Compound & Theory & Remark & Result \\
\hline
amorphous Ge$_{18}$As$_{41}$Te$_{34.4}$S$_{6.6}$ & a learned potential & - & density 4.902 g/cm³; number density 32.86 atoms/nm³; mean coordination 2.827 \\
amorphous Ga50Sn27W14Hf9 oxide & r²SCAN with HSE06's shift & a learned potential made the glass & calculated Tauc gap 3.88 eV; refractive index at 633 nm 2.001 \\
amorphous (ZrO$_{2}$)$_{0.95}$(TiO$_{2}$)$_{0.05}$ & r²SCAN with HSE06's shift & a learned potential made the glass & calculated Tauc gap 4.63 eV; refractive index at 633 nm 2.234 \\
amorphous (Ta$_{2}$O$_{5}$)$_{0.5}$(Ga$_{2}$O$_{3}$)$_{0.164}$(TiO$_{2}$)$_{0.276}$(Nb$_{2}$O$_{5}$)$_{0.06}$ & DFT-r2SCAN & a learned potential made the glass & static dielectric constant 20.3 \\
amorphous As24Ga12Ge11.5Se52.5 & r²SCAN+D3 & a learned potential made the glass & calculated gap without tail states 1.62 eV \\
amorphous Hf29In26Sn24Ga21 oxide & r²SCAN with HSE06's shift & a learned potential made the glass & refractive index at 633 nm 2.034 \\
amorphous Si$_{87}$C$_{13}$ (at.%, 2.475 g/cc) & r²SCAN+rVV10 & a learned potential made the glass & Young's modulus 134 GPa; mean bond length 2.247 Å; formation energy 0.272 eV/atom; pressure -0.20 GPa \\
amorphous Ge$_{34}$Sb$_{9}$Te$_{36}$S$_{21}$ & r²SCAN with HSE06's shift & a learned potential made the glass; this method failed a lab check: Tauc gap, between like materials & calculated Tauc gap 0.757 eV \\
amorphous Zn71Ge19Sn10 oxide & r²SCAN+rVV10 & a learned potential made the glass & density 5.418 g/cm³; Young's modulus 87.3 GPa; mean coordination of the cations 4.39; mean bond length 1.962 Å; formation energy -1.64 eV/atom \\
amorphous W$_{56}$B$_{10}$N$_{34}$ & DFT-r2SCAN & a learned potential made the glass & density 14.59 g/cm³; mean coordination 8.69; mean bond length 2.524 Å; formation energy -0.0154 eV/atom \\
amorphous Ge$_{5}$As$_{14}$Sb$_{5}$Se$_{76}$ & r²SCAN+rVV10 & a learned potential made the glass & density 4.416 g/cm³; Young's modulus 14.0 GPa; mean coordination 2.30; mean bond length 2.425 Å; formation energy -0.0286 eV/atom \\
amorphous (ZnO)$_{0.817}$(In$_{2}$O$_{3}$)$_{0.183}$ & r²SCAN with HSE06's shift & a learned potential made the glass & refractive index at 633 nm 2.168 \\
amorphous Ni83Si17 & DFT-r2SCAN & a learned potential made the glass & density 8.269 g/cm³; mean coordination 12.2; mean bond length 2.463 Å; formation energy -0.172 eV/atom \\
amorphous Si$_{0.73}$Al$_{0.27}$O$_{1.356}$N$_{0.339}$ & r²SCAN with HSE06's shift & a learned potential made the glass & calculated Tauc gap 5.97 eV; refractive index at 633 nm 1.633 \\
amorphous (ZnO)$_{0.87}$(Ga$_{2}$O$_{3}$)$_{0.13}$ & r²SCAN with HSE06's shift & a learned potential made the glass & refractive index at 633 nm 1.991 \\
amorphous Fe67B27Y6 & DFT-r2SCAN & a learned potential made the glass & density 6.795 g/cm³; mean coordination 11.7; mean bond length 2.483 Å; formation energy -0.0201 eV/atom \\
amorphous Si$_{0.69}$Ca$_{0.31}$O$_{0.55}$N$_{0.76}$ & DFT-r2SCAN & a learned potential made the glass & static dielectric constant 9.61 \\
amorphous Zr$_{0.55}$Si$_{0.37}$La$_{0.08}$O$_{1.401}$N$_{0.372}$ & DFT-r2SCAN & a learned potential made the glass & static dielectric constant 16.9 \\
amorphous Ge24Se55Te21 & r²SCAN with HSE06's shift & a learned potential made the glass & refractive index at 1550 nm 2.817 \\
amorphous Ti71Ta29 oxide & r²SCAN+rVV10 & a learned potential made the glass & density 5.250 g/cm³; Young's modulus 105 GPa; mean coordination of the cations 5.54; mean bond length 1.938 Å; formation energy -3.20 eV/atom \\
amorphous Hf$_{0.62}$Al$_{0.38}$O$_{1.339}$N$_{0.314}$ & r²SCAN with HSE06's shift & a learned potential made the glass & calculated Tauc gap 4.21 eV; refractive index at 633 nm 2.084 \\
amorphous Hf73Al17Ti10 oxide & DFT-r2SCAN & a learned potential made the glass & static dielectric constant 18.0 \\
amorphous Al$_{0.62}$B$_{0.2}$Si$_{0.18}$O$_{0.698}$N$_{0.595}$ & r²SCAN+rVV10 & a learned potential made the glass & density 2.949 g/cm³; Young's modulus 182 GPa; mean coordination of the cations 4.04; mean bond length 1.765 Å; formation energy -2.13 eV/atom \\
amorphous Ta52Ga25Pb23 oxide & r²SCAN with HSE06's shift & a learned potential made the glass & calculated Tauc gap 4.37 eV; refractive index at 633 nm 2.057 \\
amorphous Fe69Si20B11 & DFT-r2SCAN & a learned potential made the glass & density 6.763 g/cm³; mean coordination 12.1; mean bond length 2.500 Å; formation energy -0.0568 eV/atom \\
amorphous (In$_{2}$O$_{3}$)$_{0.515}$(WO$_{3}$)$_{0.258}$(ZnO)$_{0.227}$ & DFT-r2SCAN & a learned potential made the glass & static dielectric constant 16.6 \\
amorphous (HfO$_{2}$)$_{0.73}$(TiO$_{2}$)$_{0.27}$ & r²SCAN+rVV10 & a learned potential made the glass & density 8.174 g/cm³; Young's modulus 147 GPa; mean coordination of the cations 6.33; mean bond length 2.070 Å; formation energy -3.62 eV/atom \\
amorphous (HfO$_{2}$)$_{0.74}$(SiO$_{2}$)$_{0.219}$(Sc$_{2}$O$_{3}$)$_{0.042}$ & r²SCAN with HSE06's shift & a learned potential made the glass & calculated Tauc gap 5.68 eV; refractive index at 633 nm 1.968 \\
amorphous (HfO$_{2}$)$_{0.78}$(Sc$_{2}$O$_{3}$)$_{0.134}$(Al$_{2}$O$_{3}$)$_{0.085}$ & r²SCAN+rVV10 & a learned potential made the glass & density 7.747 g/cm³; Young's modulus 152 GPa; mean coordination of the cations 6.17; mean bond length 2.080 Å; formation energy -3.69 eV/atom \\
amorphous (SiO$_{2}$)$_{0.75}$(B$_{2}$O$_{3}$)$_{0.144}$(Na$_{2}$O)$_{0.106}$ & r²SCAN+rVV10 & a learned potential made the glass & density 2.243 g/cm³; Young's modulus 50.7 GPa; mean bond length 1.748 Å; formation energy -2.81 eV/atom \\
MgO-doped HfO2 glass (24 mol% MgO) & DFT-r2SCAN & a learned potential made the glass & static dielectric constant 17.6 \\
amorphous (Al$_{2}$O$_{3}$)$_{0.257}$(HfO$_{2}$)$_{0.421}$(ZrO$_{2}$)$_{0.263}$(La$_{2}$O$_{3}$)$_{0.059}$ & r²SCAN+rVV10 & a learned potential made the glass & density 6.223 g/cm³; Young's modulus 137 GPa; mean coordination of the cations 5.78; mean bond length 2.065 Å; formation energy -3.54 eV/atom \\